First-principles data

formula & symmetry & theory & result & experiment \\
\hline
Bi2Te3-type diindium tritelluride & - & optB86b-vdW & density 6.64 g/cm³; energy above the lowest-energy combination of other phases 19 meV per atom; electronic DOS g(E_F) 0.24 per eV per atom & In2Te3 (F-43m): density 5.798 g/cm³ (X-ray) \\
Sr2Ca2As2O & No. 139 & r²SCAN+rVV10 & density 4.12 g/cm³; energy above the lowest-energy combination of other phases -82 meV per atom; cohesive energy 4.48 eV/atom & - \\